Calculated properties

Formula & Symmetry & Theory & Result \\
\hline
Cs5Pt2At & I4/mcm & r²SCAN & hull distance 30 meV atom⁻¹; density ρ 5.63 g/cm3; DFT+SOC formation energy -0.403 eV per atom \\
LuNi$_{2}$Al$_{3}$ & P6/mmm & r²SCAN & nearest-neighbour bond length d(Ni–Al) 2.46 angstrom; nearest-neighbour bond length d(Lu–Ni) 2.77 angstrom \\
Mg$_{8}$NiIn$_{2}$ & Immm & r²SCAN & interband part of Im ε(ω) at a photon energy of 0.5 eV 62; interband part of Im ε(ω) at a photon energy of 0.75 eV 28; interband part of Im ε(ω) at a photon energy of 1 eV 23; interband part of Im ε(ω) at a photon energy of 1.25 eV 41; interband part of Im ε(ω) at a photon energy of 1.5 eV 45; interband part of Im ε(ω) at a photon energy of 2 eV 33 \\
Y$_{2}$AgZn$_{3}$Al$_{4}$ & P-4m2 & r²SCAN & E$_{f}$ -0.4 eV per atom \\
Sc$_{8}$Ru$_{2}$Pt & Imm2 & r²SCAN & E$_{f}$ -0.5 eV per atom \\
RbCoPu$_{2}$S$_{4}$ & Cmcm & r²SCAN & volume per atom 24 Å³ per atom \\
TbYCF$_{2}$ & P3m1 & r²SCAN & per-atom electron population of the occupied Tb(5d) states 1.6; barycentre of the filled part of the Tb 5d band referenced to the valence band edge E$_{v}$ -2.93 eV; per-atom electron population of the occupied Y(4d) states 1.5; barycentre of the filled part of the Y 4d band referenced to the valence band edge E$_{v}$ -2.89 eV; per-atom electron population of the occupied C(2p) states 3.5; barycentre of the filled part of the C 2p band referenced to the valence band edge E$_{v}$ -0.66 eV \\
Ca$_{3}$Zn$_{4}$Al$_{2}$ & C2/m & r²SCAN & E$_{f}$ -0.3 eV per atom \\
Sc$_{4}$Co$_{3}$Ru & P4/mmm & r²SCAN & elastic shear modulus 65.9 GPa; Young's modulus 164 GPa; transverse contraction ratio 0.24; density ρ 6.03 g/cm3; bulk modulus under hydrostatic loading 106 GPa; universal anisotropy index A^U 0.19 \\
Na2UTiSe4 & P2/m & r²SCAN & saturation magnetic polarisation J$_{s}$ 0.24 T \\
MgRh$_{3}$Ir$_{2}$ & C2/m & r²SCAN & optical absorption per unit volume of a small spherical particle in water between 400 and 700 nm 9.3 μm²/μm³; optical absorption per unit volume of a small spherical particle in water between 700 and 1350 nm 2.1 μm²/μm³ \\
Sr$_{2}$Ru$_{2}$Ge$_{2}$C & C2/m & r²SCAN & per-atom electron population of the occupied C(2p) states 3.1; centre of gravity of the occupied C 2p states with respect to the Fermi energy -4.01 eV \\